DFT results

| formula | case | theory | remark | isotropic part of the ¹¹⁵In hyperfine tensor [MHz] | ¹¹⁵In A-tensor principal value (smallest by absolute value) [MHz] | principal hyperfine parameter Aii of ¹¹⁵In (second largest in magnitude) [MHz] | principal value of A(¹¹⁵In) with the largest magnitude [MHz] |
|---|---|---|---|---|---|---|---|
| InGaZnO4 in the amorphous phase | In atom (neighbours O at 2.04, 2.09, 2.09 and 2.60 Å; nearest metal Ga at 3.20 Å; 1.72 Å from the defect) at an O vacancy (charge +1; the missing O was bonded to 2 In and 1 Ga; nearest metals In at 1.7 Å, Ga at 1.9 Å, In at 2.3 Å, Ga at 3.7 Å and Ga at 3.7 Å) | LAK on r²SCAN geometries | not checked against measurements; a learned potential made the glass; the isotropic part lacks core polarization; this form is never the stable one in HSE06 | 941 | 873 | 877 | 1073 |